a free-standing (111) film of 8 cation layers cut from polar orthorhombic (Pca21) HfO2, polar axis c, with 1 × (OH⁻ added on the positive face and H⁺ added on the negative face) per 45 Å² cell | one-shot HSE06 on r²SCAN+rVV10 orbitals and geometries (remark: not checked against measurements; sensitive to the arrangement of H; the k-mesh can miss a band edge) | ionisation energy (polarization's positive face) 7.29 eV | ionisation energy (polarization's negative face) 6.59 eV | electron affinity (polarization's positive face) 1.77 eV | electron affinity (polarization's negative face) 1.07 eV | computed band gap (counting any surface states) 5.52 eV